Relaxed structures from a DFT study of Nb on Cd's site in Mg3CdTe4 (P-43m)

They can include metastable forms and reference structures, such as a clean host or a free molecule. Learned potentials proposed many of the starting structures, and made any amorphous part.

A periodic cell (Cd5Mg18NbTe24, charge +3), relaxed in r2SCAN+rVV10 with forces of up to 0.14 eV/Å left:
48
Lattice="6.4584 -6.4584 6.4584 6.4584 -6.4584 -6.4584 6.4584 12.9167 0" pbc="T T T"
Nb 6.454 -6.44 -6.448
Te 7.985 -4.919 -4.929
Te 11.385 4.927 -4.936
Te 11.283 -1.665 -4.805
Te 8.09 1.662 -4.801
Mg 9.689 0 -3.263
Mg 9.784 -6.527 -3.167
Mg 6.377 -3.132 -3.165
Mg 12.996 3.133 -3.166
Mg 9.591 6.53 -3.17
Te 8.09 -8.087 -1.658
Te 8.132 -1.656 -1.662
Te 11.245 1.655 -1.661
Te 8.111 4.787 -1.653
Te 11.285 8.087 -1.652
Te 11.264 -4.789 -1.647
Te 14.514 -1.597 -1.603
Te 4.858 1.595 -1.599
Mg 16.045 -3.309 -0.103
Mg 3.32 3.302 -0.098
Cd 6.461 -6.459 -0.005
Cd 12.908 -6.375 0
Mg 9.697 -3.215 0.015
Cd 6.55 -0.014 -0.001
Cd 12.826 0.011 -0.001
Mg 9.676 3.215 0.011
Cd 6.468 6.368 -0.004
Mg 9.611 -9.606 0.086
Mg 9.762 9.608 0.084
Te 11.279 -8.059 1.622
Te 8.077 -4.833 1.62
Te 4.843 -1.633 1.618
Te 14.524 1.637 1.619
Te 11.294 4.837 1.615
Te 8.089 8.067 1.615
Te 11.262 -1.63 1.655
Te 8.111 1.632 1.654
Mg 9.749 -6.354 3.178
Mg 12.889 -3.224 3.227
Mg 6.572 -3.142 3.17
Mg 9.684 0 3.243
Mg 12.791 3.14 3.167
Mg 6.479 3.221 3.225
Mg 9.618 6.356 3.171
Te 4.931 -4.917 4.924
Te 8.069 -1.604 4.874
Te 11.303 1.601 4.875
Te 14.423 4.927 4.938

A periodic cell (Cd5Mg18NbTe24, charge +1, net moment 2 μB), relaxed in r2SCAN+rVV10 with forces of up to 0.15 eV/Å left:
48
Lattice="6.4584 -6.4584 6.4584 6.4584 -6.4584 -6.4584 6.4584 12.9167 0" pbc="T T T"
Nb 6.452 -6.453 -6.453
Te 8.044 -4.872 -4.877
Te 11.326 4.873 -4.878
Te 11.277 -1.649 -4.823
Te 8.096 1.649 -4.819
Mg 9.708 -6.488 -3.215
Mg 6.429 -3.205 -3.219
Mg 9.689 0 -3.244
Mg 12.942 3.207 -3.22
Mg 9.665 6.49 -3.217
Te 8.104 -1.646 -1.655
Te 11.273 1.645 -1.652
Te 11.325 -11.327 -1.583
Te 4.82 -4.816 -1.636
Te 11.265 -4.816 -1.644
Te 14.532 -1.628 -1.625
Te 4.84 1.627 -1.625
Te 8.109 4.815 -1.649
Te 14.552 4.818 -1.638
Te 8.037 11.332 -1.579
Mg 9.667 -9.665 0.035
Cd 6.457 -6.458 0.001
Cd 12.91 -6.428 0.001
Mg 9.689 -3.222 0.001
Mg 16.12 -3.248 -0.036
Cd 6.486 -0.012 -0.002
Cd 12.891 0.011 0.001
Mg 3.252 3.245 -0.035
Mg 9.683 3.221 0
Cd 6.469 6.425 -0.003
Mg 9.703 9.668 0.032
Te 11.271 -8.074 1.64
Te 8.089 -4.823 1.627
Te 4.833 -1.644 1.64
Te 11.277 -1.631 1.637
Te 8.094 1.633 1.638
Te 14.535 1.649 1.644
Te 11.28 4.826 1.625
Te 8.098 8.079 1.637
Mg 9.696 -6.418 3.225
Mg 6.497 -3.211 3.224
Mg 12.911 -3.223 3.225
Mg 9.684 -0.001 3.229
Mg 6.458 3.223 3.225
Mg 12.868 3.214 3.227
Mg 9.67 6.419 3.221
Te 8.086 -1.621 4.841
Te 11.284 1.616 4.841

A periodic cell (Cd5Mg18NbTe24, charge -1, net moment 4 μB), relaxed in r2SCAN+rVV10:
48
Lattice="6.4584 -6.4584 6.4584 6.4584 -6.4584 -6.4584 6.4584 12.9167 0" pbc="T T T"
Te 8.145 -4.785 -4.882
Te 11.221 4.782 -4.879
Te 11.308 -1.598 -4.823
Te 8.062 1.601 -4.823
Mg 9.67 -6.455 -3.29
Mg 6.48 -3.26 -3.288
Mg 12.891 3.259 -3.288
Mg 9.702 6.462 -3.29
Mg 12.892 -3.237 -3.228
Mg 9.687 0.003 -3.223
Mg 6.473 3.238 -3.23
Te 4.848 -4.844 -1.665
Te 14.525 4.847 -1.672
Te 11.232 -11.231 -1.575
Te 11.26 -4.846 -1.64
Te 8.097 -1.657 -1.644
Te 14.518 -1.64 -1.633
Te 4.85 1.642 -1.632
Te 11.276 1.658 -1.639
Te 8.11 4.845 -1.648
Te 8.146 11.227 -1.579
Cd 6.458 -6.459 -0.002
Cd 12.886 -6.492 0.002
Mg 3.283 -3.26 0.004
Mg 9.668 -3.258 0.011
Mg 16.103 -3.257 -0.004
Cd 6.471 -0.018 -0.006
Cd 12.902 0.018 -0.002
Mg 3.266 3.258 -0.001
Mg 9.7 3.262 0.01
Mg 16.09 3.261 -0.003
Cd 6.487 6.49 -0.004
Te 11.254 -8.098 1.649
Te 4.863 -1.651 1.647
Te 11.274 -1.645 1.626
Te 8.093 1.648 1.626
Te 14.509 1.656 1.645
Te 8.117 8.095 1.649
Te 8.091 -4.845 1.673
Te 11.28 4.848 1.672
Mg 9.684 0.002 3.216
Mg 9.68 -6.485 3.29
Mg 6.448 -3.26 3.291
Mg 12.921 3.265 3.289
Mg 9.693 6.487 3.294
Te 8.107 -1.623 4.822
Te 11.265 1.625 4.821
Nb 12.915 6.449 6.451

A periodic cell (Cd5Mg18NbTe24, charge -3), relaxed in r2SCAN+rVV10:
48
Lattice="6.4584 -6.4584 6.4584 6.4584 -6.4584 -6.4584 6.4584 12.9167 0" pbc="T T T"
Te 8.014 -4.861 -4.869
Te 11.379 4.891 -4.864
Te 11.242 -1.671 -4.805
Te 8.141 1.703 -4.814
Mg 9.663 -6.411 -3.275
Mg 9.73 6.445 -3.275
Mg 6.451 -3.258 -3.227
Mg 12.884 -3.239 -3.23
Mg 9.697 0.026 -3.248
Mg 6.489 3.256 -3.238
Mg 12.942 3.277 -3.236
Te 8.161 -8.12 -1.652
Te 8.112 -1.628 -1.667
Te 14.552 -1.635 -1.664
Te 4.838 1.652 -1.659
Te 11.295 1.658 -1.654
Te 8.101 4.86 -1.674
Te 11.298 -4.857 -1.649
Te 4.789 -4.789 -1.631
Cd 6.479 -6.467 -0.043
Mg 9.699 -3.251 -0.04
Mg 3.215 -3.165 -0.014
Mg 16.191 -3.146 0.03
Cd 6.488 0.027 -0.024
Cd 12.912 -0.018 -0.02
Mg 3.204 3.179 0.027
Mg 16.179 3.177 -0.018
Mg 9.694 3.278 -0.036
Cd 12.949 -6.536 0.058
Cd 6.468 6.521 0.053
Te 8.12 -4.8 1.633
Te 4.838 -1.584 1.61
Te 11.265 -1.645 1.624
Te 14.546 1.615 1.613
Te 8.114 1.679 1.621
Te 11.264 4.828 1.645
Te 11.227 -8.145 1.705
Te 8.159 8.157 1.7
Mg 6.462 -3.208 3.19
Mg 9.696 0.022 3.219
Mg 12.917 3.233 3.205
Mg 9.661 -6.481 3.261
Mg 9.726 6.508 3.271
Te 4.911 -4.823 4.834
Te 8.153 -1.672 4.764
Te 11.248 1.686 4.791
Te 14.491 4.838 4.831
Nb 6.472 -6.453 6.418

A periodic cell (Cd5Mg18NbTe24, charge -3, net moment 4 μB), relaxed in r2SCAN+rVV10:
48
Lattice="6.4584 -6.4584 6.4584 6.4584 -6.4584 -6.4584 6.4584 12.9167 0" pbc="T T T"
Nb 12.937 6.403 -6.357
Te 11.257 -1.656 -4.823
Te 8.104 1.663 -4.828
Te 8.025 -4.74 -4.741
Te 11.3 4.75 -4.714
Mg 9.597 -6.434 -3.277
Mg 6.388 -3.209 -3.18
Mg 12.907 -3.214 -3.228
Mg 9.693 0.018 -3.246
Mg 6.454 3.21 -3.225
Mg 12.987 3.235 -3.197
Mg 9.75 6.458 -3.245
Te 11.277 -4.828 -1.677
Te 8.081 4.819 -1.674
Te 8.171 -8.137 -1.602
Te 8.091 -1.591 -1.633
Te 14.592 -1.649 -1.65
Te 4.783 1.644 -1.636
Te 11.309 1.608 -1.626
Te 11.21 8.15 -1.583
Mg 9.804 -9.77 -0.029
Cd 12.907 -6.498 0.012
Mg 9.689 -3.236 -0.043
Mg 16.224 -3.183 0.029
Cd 12.941 -0.05 -0.005
Cd 6.44 0.032 -0.003
Mg 3.146 3.189 0.035
Mg 9.684 3.237 -0.047
Cd 6.48 6.49 0.028
Cd 12.92 6.45 -0.023
Mg 9.559 9.781 -0.015
Te 8.111 -4.769 1.627
Te 11.272 -1.656 1.631
Te 4.776 -1.584 1.596
Te 14.59 1.591 1.588
Te 8.097 1.658 1.627
Te 11.244 4.783 1.628
Te 11.231 -8.085 1.685
Te 8.145 8.092 1.698
Mg 6.428 -3.194 3.173
Mg 9.685 0.002 3.219
Mg 12.915 3.187 3.159
Mg 9.595 -6.475 3.266
Mg 9.785 6.494 3.287
Te 14.45 4.793 4.749
Te 4.955 -4.825 4.806
Te 8.108 -1.65 4.772
Te 11.266 1.639 4.786

A periodic cell (Cd5Mg18NbTe24, charge -2, net moment 5 μB), relaxed in r2SCAN+rVV10:
48
Lattice="6.4584 -6.4584 6.4584 6.4584 -6.4584 -6.4584 6.4584 12.9167 0" pbc="T T T"
Nb 12.925 6.393 -6.425
Te 8.048 -4.789 -4.775
Te 11.265 -1.639 -4.83
Te 8.097 1.642 -4.84
Te 11.276 4.788 -4.733
Mg 9.613 -6.443 -3.26
Mg 6.435 -3.234 -3.215
Mg 12.907 -3.22 -3.228
Mg 9.687 0.012 -3.233
Mg 6.461 3.22 -3.23
Mg 12.944 3.249 -3.224
Mg 9.729 6.464 -3.229
Te 11.289 -4.844 -1.652
Te 8.124 -8.115 -1.595
Te 4.795 -4.791 -1.585
Te 14.577 -1.65 -1.647
Te 8.085 -1.605 -1.627
Te 11.3 1.616 -1.625
Te 4.798 1.652 -1.64
Te 8.069 4.839 -1.641
Mg 9.756 -9.75 -0.011
Cd 12.921 -6.488 0
Mg 9.681 -3.246 -0.034
Mg 16.213 -3.18 0.033
Cd 6.436 0.028 -0.003
Cd 12.94 -0.031 -0.007
Mg 3.159 3.186 0.039
Mg 9.692 3.247 -0.033
Cd 6.452 6.484 0.017
Cd 12.916 6.456 -0.024
Mg 9.608 9.756 -0.001
Te 11.274 -8.082 1.645
Te 8.094 -4.807 1.619
Te 11.274 -1.652 1.625
Te 4.805 -1.596 1.623
Te 14.56 1.604 1.618
Te 8.099 1.654 1.626
Te 11.266 4.821 1.619
Te 8.105 8.081 1.656
Mg 9.64 -6.477 3.245
Mg 6.426 -3.226 3.211
Mg 9.688 0.002 3.218
Mg 12.926 3.229 3.203
Mg 9.751 6.496 3.271
Te 4.882 -4.813 4.812
Te 8.106 -1.639 4.797
Te 11.271 1.635 4.806
Te 14.532 4.791 4.756

A periodic cell (Cd5Mg18NbTe24, net moment 3 μB), relaxed in r2SCAN+rVV10:
48
Lattice="6.4584 -6.4584 6.4584 6.4584 -6.4584 -6.4584 6.4584 12.9167 0" pbc="T T T"
Te 8.073 -4.891 -4.88
Te 11.288 4.9 -4.876
Te 11.281 -1.636 -4.819
Te 8.09 1.636 -4.82
Mg 6.465 -3.265 -3.273
Mg 12.9 3.269 -3.275
Mg 9.697 -6.47 -3.247
Mg 12.903 -3.243 -3.229
Mg 9.687 0.001 -3.224
Mg 6.467 3.242 -3.229
Mg 9.668 6.479 -3.242
Te 8.098 -1.668 -1.657
Te 11.277 1.668 -1.655
Te 14.524 4.848 -1.655
Te 4.845 -4.844 -1.649
Te 11.267 -4.832 -1.63
Te 1.746 -1.701 -1.604
Te 14.518 -1.634 -1.628
Te 4.856 1.635 -1.623
Te 17.628 1.698 -1.59
Te 8.105 4.83 -1.63
Cd 6.457 -6.459 0.007
Cd 12.921 -6.459 -0.008
Mg 3.311 -3.284 0.044
Mg 9.673 -3.244 0.016
Mg 16.127 -3.212 0.01
Cd 6.488 -0.026 -0.009
Cd 12.888 0.022 -0.01
Mg 3.243 3.213 0.01
Mg 9.7 3.244 0.017
Mg 16.058 3.289 0.042
Cd 6.454 6.455 -0.007
Te 11.289 -8.093 1.627
Te 11.276 -1.633 1.632
Te 8.096 1.634 1.632
Te 8.08 8.097 1.628
Te 8.09 -4.845 1.671
Te 4.867 -1.648 1.657
Te 14.502 1.652 1.653
Te 11.281 4.847 1.671
Mg 9.733 -6.459 3.239
Mg 9.686 0.001 3.231
Mg 9.641 6.466 3.241
Mg 6.459 -3.249 3.274
Mg 12.907 3.246 3.271
Te 8.109 -1.642 4.838
Te 11.264 1.641 4.843
Nb 12.918 6.451 6.309

A periodic cell (Cd5Mg18NbTe24, charge +2, net moment 1 μB), relaxed in r2SCAN+rVV10:
48
Lattice="6.4584 -6.4584 6.4584 6.4584 -6.4584 -6.4584 6.4584 12.9167 0" pbc="T T T"
Te 8.004 -4.922 -4.873
Te 11.379 4.914 -4.88
Te 11.276 -1.667 -4.816
Te 8.096 1.666 -4.809
Mg 9.688 -0.002 -3.259
Mg 9.756 -6.523 -3.203
Mg 6.404 -3.168 -3.204
Mg 12.976 3.161 -3.208
Mg 9.626 6.514 -3.208
Te 4.827 -4.826 -1.651
Te 8.118 -1.654 -1.664
Te 11.259 1.651 -1.666
Te 8.114 4.808 -1.654
Te 14.558 4.811 -1.654
Te 11.26 -4.812 -1.649
Te 14.516 -1.618 -1.614
Te 4.854 1.611 -1.613
Mg 16.091 -3.267 -0.067
Mg 3.28 3.259 -0.067
Cd 12.912 -6.395 0.001
Mg 9.693 -3.221 0.004
Nb 0.004 0.004 0.001
Cd 6.524 -0.016 -0.004
Cd 12.849 0.012 -0.005
Mg 9.678 3.215 -0.001
Cd 6.467 6.393 -0.002
Cd 12.923 6.45 -0.005
Mg 9.729 9.639 0.041
Mg 9.651 -9.65 0.05
Te 11.275 -8.067 1.621
Te 8.088 -4.833 1.62
Te 4.847 -1.655 1.618
Te 11.265 -1.63 1.646
Te 8.105 1.63 1.645
Te 14.526 1.645 1.62
Te 11.288 4.822 1.615
Te 8.105 8.064 1.616
Mg 9.727 -6.389 3.204
Mg 6.543 -3.181 3.201
Mg 12.9 -3.216 3.229
Mg 9.684 -0.001 3.241
Mg 6.465 3.213 3.225
Mg 12.831 3.173 3.202
Mg 9.643 6.374 3.196
Te 4.92 -4.919 4.862
Te 8.081 -1.613 4.863
Te 11.291 1.607 4.863
Te 14.448 4.912 4.87

A periodic cell (Cd5Mg18NbTe24, charge -1, net moment 4 μB), relaxed in r2SCAN+rVV10 with forces of up to 0.10 eV/Å left:
48
Lattice="6.4584 -6.4584 6.4584 6.4584 -6.4584 -6.4584 6.4584 12.9167 0" pbc="T T T"
Nb 12.869 6.263 -6.22
Te 8.124 -4.783 -4.887
Te 11.283 -1.606 -4.81
Te 8.052 1.585 -4.827
Te 11.094 4.662 -4.699
Mg 9.624 -6.454 -3.297
Mg 6.475 -3.248 -3.268
Mg 12.956 3.252 -3.256
Mg 12.897 -3.233 -3.228
Mg 9.692 0.02 -3.206
Mg 6.477 3.229 -3.225
Mg 9.654 6.485 -3.212
Te 11.256 -4.844 -1.655
Te 8.098 -8.084 -1.626
Te 4.829 -4.813 -1.633
Te 1.652 -1.588 -1.589
Te 8.093 -1.637 -1.637
Te 14.534 -1.635 -1.639
Te 4.841 1.642 -1.633
Te 11.31 1.641 -1.616
Te 8.079 4.834 -1.606
Te 11.362 -11.332 -1.528
Cd 12.873 -6.496 -0.012
Mg 16.078 -3.28 -0.021
Mg 3.215 -3.196 -0.002
Mg 9.678 -3.248 -0.004
Cd 6.452 -0.016 0.008
Cd 12.917 -0.002 0.023
Mg 9.71 3.248 0.006
Mg 16.159 3.198 -0.032
Mg 3.249 3.266 -0.014
Cd 6.474 6.485 0.036
Cd 12.913 6.458 0.001
Te 11.253 -8.106 1.643
Te 8.084 -4.818 1.648
Te 11.278 -1.653 1.638
Te 8.094 1.647 1.626
Te 14.531 1.658 1.648
Te 4.836 -1.642 1.653
Te 11.28 4.841 1.666
Te 8.139 8.084 1.66
Mg 9.676 -6.461 3.247
Mg 9.695 0.013 3.216
Mg 6.426 -3.262 3.278
Mg 12.949 3.284 3.275
Mg 9.738 6.501 3.309
Te 8.098 -1.615 4.802
Te 11.291 1.637 4.824

A periodic cell (Cd5Mg18NbTe24, charge -1, net moment 4 μB), relaxed in r2SCAN+rVV10:
48
Lattice="6.4584 -6.4584 6.4584 6.4584 -6.4584 -6.4584 6.4584 12.9167 0" pbc="T T T"
Te 7.948 -5.018 -5.015
Te 11.241 -1.667 -4.822
Te 11.202 4.926 -4.8
Mg 9.613 -6.44 -3.319
Mg 6.493 -3.329 -3.343
Mg 9.653 0.012 -3.263
Mg 12.847 3.288 -3.269
Mg 12.891 -3.25 -3.234
Mg 9.604 6.549 -3.225
Te 2.004 -1.778 -1.763
Te 11.236 -4.854 -1.67
Te 8.076 -1.68 -1.697
Te 11.259 1.631 -1.662
Te 14.559 4.802 -1.664
Te 4.871 -4.847 -1.639
Te 14.504 -1.637 -1.644
Te 4.878 1.658 -1.622
Te 8.079 4.84 -1.627
Te 17.671 1.612 -1.548
Cd 12.943 -6.457 -0.063
Mg 9.66 -3.247 -0.019
Mg 16.207 -3.143 -0.026
Cd 6.463 -0.063 -0.022
Cd 12.933 0.046 0.01
Mg 3.176 3.136 0.045
Mg 9.677 3.222 -0.014
Cd 6.437 6.443 0.029
Cd 12.936 6.411 -0.026
Mg 3.335 -3.309 0.086
Mg 16.077 3.212 0.05
Te 11.335 -8.103 1.569
Te 8.081 -4.843 1.646
Te 14.557 -4.795 1.578
Te 11.277 -1.649 1.596
Te 8.082 1.611 1.623
Te 11.236 4.848 1.613
Te 4.872 -1.656 1.694
Te 14.395 1.739 1.719
Te 8.06 8.095 1.659
Mg 9.823 -6.41 3.162
Mg 12.941 -3.215 3.203
Mg 9.689 -0.03 3.21
Mg 6.431 -3.304 3.319
Mg 9.69 6.464 3.276
Mg 12.798 3.452 3.456
Te 8.128 -1.675 4.817
Te 11.248 1.593 4.84
Nb 12.873 6.055 6.082

A periodic cell (Cd11Mg36NbTe48, charge +3), relaxed in r2SCAN+rVV10:
96
Lattice="6.4584 12.9167 6.4584 6.4584 6.4584 -12.9167 -6.4584 12.9167 -6.4584" pbc="T T T"
Mg 0.091 16.07 -16.091
Te 1.608 17.77 -14.561
Mg 3.231 16.157 -12.937
Cd -0.002 19.381 -12.867
Mg 3.217 22.583 -12.928
Mg 3.148 9.773 -12.845
Te 4.85 11.315 -11.341
Te 1.634 14.553 -11.32
Te -1.653 17.735 -11.286
Te 4.813 17.762 -11.317
Te 1.634 21.014 -11.284
Te 4.812 24.171 -11.295
Mg -3.153 13.007 -9.786
Mg 3.231 12.935 -9.719
Mg 0.02 16.157 -9.723
Mg 6.429 16.16 -9.732
Mg 3.211 19.362 -9.704
Mg 6.438 22.584 -9.697
Mg 3.229 25.815 -9.72
Mg 3.143 6.549 -9.632
Mg 6.357 9.765 -9.642
Te 4.839 8.069 -8.103
Te 1.658 11.272 -8.146
Te 8.1 11.257 -8.13
Te -1.602 14.527 -8.11
Te 4.831 14.555 -8.133
Te 1.624 17.737 -8.103
Te 8.055 17.771 -8.102
Te 4.792 21.012 -8.116
Te 1.638 24.196 -8.129
Te 8.093 24.188 -8.125
Te 4.811 27.474 -8.132
Mg 9.561 16.038 -6.604
Mg -3.109 16.257 -6.605
Mg 3.244 3.244 -6.484
Cd 0.012 6.478 -6.489
Mg 3.233 9.701 -6.48
Cd 0.086 12.918 -6.486
Cd 6.442 12.911 -6.503
Mg 3.23 16.138 -6.497
Cd 0 19.383 -6.491
Cd 6.372 19.377 -6.475
Mg 3.207 22.605 -6.49
Cd 6.457 25.844 -6.478
Mg -3.149 9.607 -6.389
Te -4.932 14.447 -4.976
Te 11.375 17.839 -4.962
Te 1.635 8.103 -4.86
Te -1.614 11.308 -4.88
Te 4.837 11.28 -4.861
Te 8.068 20.992 -4.869
Te 8.093 14.544 -4.842
Te 1.659 14.554 -4.844
Te -1.632 17.733 -4.829
Te 4.799 17.73 -4.84
Te 1.639 21.014 -4.824
Te 4.806 24.193 -4.847
Mg 0.136 3.353 -3.354
Mg -0.143 22.492 -3.358
Mg 3.247 6.5 -3.26
Mg 0.015 9.698 -3.258
Mg 6.45 9.69 -3.253
Mg 3.238 12.901 -3.267
Mg 0.021 16.128 -3.258
Mg 6.439 16.142 -3.269
Mg 6.459 22.618 -3.251
Mg -3.143 12.828 -3.174
Mg 3.216 19.353 -3.243
Te -1.652 8.126 -1.685
Te 1.63 11.296 -1.666
Te -1.641 14.565 -1.668
Te 4.815 14.555 -1.679
Te 1.641 17.717 -1.653
Te 8.092 17.727 -1.675
Te 4.811 21.017 -1.674
Te 1.627 4.878 -1.632
Te 4.825 8.107 -1.643
Te -1.633 20.964 -1.636
Te 1.513 24.293 -1.558
Cd 6.455 12.921 -0.098
Cd -0.003 6.563 -0.026
Mg 3.21 9.697 -0.045
Cd 0.004 12.914 -0.024
Mg 3.24 16.129 -0.03
Cd -0.006 19.29 -0.015
Te 1.649 8.127 1.63
Te 4.831 11.311 1.584
Te 8.082 14.534 1.584
Te 1.643 14.566 1.627
Te 4.821 17.74 1.609
Te 1.612 20.985 1.591
Mg 3.146 12.828 3.131
Mg 3.203 6.443 3.187
Mg 3.236 19.375 3.214
Te 4.947 14.454 4.905
Nb 6.453 12.908 6.435

A periodic cell (Cd11Mg36NbTe48, charge +1, net moment 2 μB), relaxed in r2SCAN+rVV10:
96
Lattice="6.4584 12.9167 6.4584 6.4584 6.4584 -12.9167 -6.4584 12.9167 -6.4584" pbc="T T T"
Mg 0.034 16.124 -16.12
Te 1.628 17.746 -14.54
Nb 6.456 6.454 -12.913
Mg 3.206 9.712 -12.881
Cd 0.001 12.923 -12.913
Mg 3.232 16.147 -12.907
Cd -0.002 19.378 -12.89
Mg 3.225 22.596 -12.913
Te 4.83 11.293 -11.289
Te 1.632 14.552 -11.28
Te -1.641 17.738 -11.273
Te 4.822 17.745 -11.28
Te 1.635 21.011 -11.274
Te 4.82 24.192 -11.283
Mg 3.204 6.492 -9.663
Mg -0.002 9.695 -9.681
Mg 6.424 9.711 -9.666
Mg 3.229 12.923 -9.685
Mg -3.207 12.95 -9.709
Mg 6.451 16.146 -9.691
Mg 0.005 16.152 -9.685
Mg 9.662 19.342 -9.711
Mg 3.222 19.369 -9.683
Mg 6.45 22.598 -9.687
Mg 3.23 25.825 -9.691
Te 4.826 8.089 -8.087
Te 1.643 11.279 -8.098
Te 8.096 11.272 -8.102
Te -1.629 14.547 -8.089
Te 4.824 14.554 -8.095
Te 1.628 17.743 -8.083
Te 8.082 17.747 -8.088
Te 4.813 21.013 -8.095
Te 1.636 24.197 -8.099
Te 8.095 24.189 -8.094
Te 4.819 27.474 -8.102
Te 11.326 20.962 -8.044
Mg 3.233 3.235 -6.457
Cd 0.003 6.463 -6.455
Mg 3.231 9.693 -6.452
Cd 0.026 12.919 -6.459
Cd 6.46 12.92 -6.465
Mg 3.228 16.145 -6.46
Mg 9.662 16.125 -6.493
Mg -3.208 16.168 -6.492
Cd -0.008 19.379 -6.456
Cd 6.432 19.378 -6.458
Mg 3.221 22.603 -6.461
Mg -3.204 9.665 -6.422
Te -4.871 14.504 -4.87
Te 11.325 17.784 -4.866
Te 1.636 8.094 -4.825
Te -1.623 11.287 -4.829
Te 4.833 11.284 -4.83
Te 1.641 14.553 -4.821
Te 8.105 14.556 -4.824
Te -1.644 17.73 -4.82
Te 4.817 17.74 -4.822
Te 1.634 21.015 -4.81
Te 8.082 21.008 -4.825
Te 4.813 24.199 -4.82
Mg -0.035 22.584 -3.252
Mg 0.033 3.251 -3.248
Mg -3.224 6.454 -3.223
Mg 3.23 6.464 -3.227
Mg 0.009 9.688 -3.225
Mg 6.454 9.686 -3.229
Mg -3.206 12.881 -3.205
Mg 3.233 12.911 -3.235
Mg 0.003 16.138 -3.232
Mg 6.453 16.145 -3.237
Mg 3.224 19.366 -3.226
Te 1.627 4.834 -1.627
Te -1.643 8.104 -1.641
Te 4.82 8.095 -1.632
Te 1.637 11.286 -1.635
Te -1.643 14.552 -1.642
Te 4.821 14.553 -1.644
Te 1.633 17.732 -1.636
Te 8.094 17.738 -1.643
Te -1.634 21.004 -1.634
Te 4.814 21.015 -1.637
Te 1.59 24.244 -1.587
Cd 0 6.491 0.001
Mg 3.226 9.688 -0.005
Cd -0.001 12.913 0
Cd 6.458 12.919 -0.025
Mg 3.23 16.139 -0.006
Cd -0.002 19.354 -0.001
Te 1.642 8.102 1.643
Te 4.828 11.289 1.626
Te 8.089 14.548 1.628
Te 1.64 14.554 1.642
Te 4.823 17.729 1.639
Te 1.631 21 1.633
Mg 3.224 6.455 3.224

A periodic cell (Cd11Mg36NbTe48, charge -1, net moment 4 μB), relaxed in r2SCAN+rVV10:
96
Lattice="6.4584 12.9167 6.4584 6.4584 6.4584 -12.9167 -6.4584 12.9167 -6.4584" pbc="T T T"
Te 1.626 17.743 -14.579
Nb 6.451 6.465 -12.914
Mg 3.212 9.705 -12.912
Mg 3.214 16.155 -12.941
Cd -0.001 19.377 -12.944
Mg 3.232 22.602 -12.927
Cd 6.457 25.843 -12.915
Te 4.822 11.291 -11.278
Te 1.639 14.557 -11.289
Te -1.632 17.747 -11.291
Te 4.814 17.737 -11.297
Te 1.63 21.01 -11.288
Te 8.1 21 -11.268
Te 4.82 24.194 -11.282
Te 8.097 27.45 -11.264
Mg 6.489 9.67 -9.735
Mg 3.228 12.919 -9.691
Mg 0.002 16.147 -9.697
Mg 6.449 16.147 -9.698
Mg 3.232 19.375 -9.695
Mg 6.464 22.603 -9.686
Mg 3.228 25.837 -9.686
Mg 9.682 25.813 -9.677
Mg 6.432 29.084 -9.733
Mg 9.715 19.39 -9.634
Te 4.825 8.086 -8.133
Te 1.635 11.283 -8.095
Te 8.087 11.274 -8.099
Te -1.627 14.556 -8.104
Te 4.817 14.555 -8.094
Te 1.64 17.741 -8.1
Te 8.071 17.735 -8.102
Te 4.819 21.011 -8.093
Te 11.242 21.054 -8.068
Te 1.634 24.205 -8.082
Te 8.064 24.213 -8.077
Te 4.812 27.484 -8.097
Mg 3.236 9.668 -6.483
Cd -0.007 12.918 -6.458
Cd 6.45 12.901 -6.465
Mg 9.666 16.127 -6.476
Mg -3.212 16.165 -6.459
Mg 3.231 16.151 -6.454
Cd 0.026 19.398 -6.457
Cd 6.465 19.377 -6.455
Cd 6.428 25.85 -6.455
Mg -3.214 9.67 -6.431
Mg 3.234 22.609 -6.447
Te -4.778 14.587 -4.852
Te 11.258 17.685 -4.883
Te 1.644 8.093 -4.827
Te -1.612 11.276 -4.81
Te 4.811 11.267 -4.829
Te 8.071 14.53 -4.826
Te 1.64 14.551 -4.82
Te 4.824 17.742 -4.816
Te -1.603 17.757 -4.836
Te 1.644 21.022 -4.81
Te 8.086 21.011 -4.81
Te 4.817 24.204 -4.807
Mg -3.253 12.931 -3.276
Mg 9.711 19.327 -3.278
Mg -0.025 3.217 -3.184
Mg 3.235 6.462 -3.229
Mg 0.017 9.687 -3.221
Mg 6.464 9.695 -3.229
Mg 3.232 12.911 -3.225
Mg -0.005 16.143 -3.227
Mg 6.464 16.141 -3.225
Mg -3.224 19.356 -3.237
Mg 3.23 19.378 -3.216
Mg 0.023 22.627 -3.175
Mg 6.446 22.597 -3.219
Mg 3.198 25.79 -3.171
Te 1.641 4.836 -1.64
Te -1.636 8.094 -1.641
Te 4.829 8.103 -1.636
Te 1.647 11.279 -1.62
Te -1.642 14.545 -1.644
Te 4.824 14.548 -1.628
Te 1.634 17.733 -1.628
Te 8.107 17.729 -1.634
Te -1.644 20.993 -1.647
Te 4.838 20.991 -1.62
Te 1.654 24.148 -1.565
Cd 0.001 6.457 -0.001
Mg 3.25 9.697 0.023
Cd 0.002 12.935 0.001
Cd 6.459 12.92 0.029
Mg 3.228 16.142 0.015
Mg 9.675 16.129 0.017
Cd 6.469 19.353 0.003
Te 1.64 8.092 1.638
Te 4.829 17.733 1.642
Te 4.835 11.284 1.664
Te 8.093 14.544 1.675
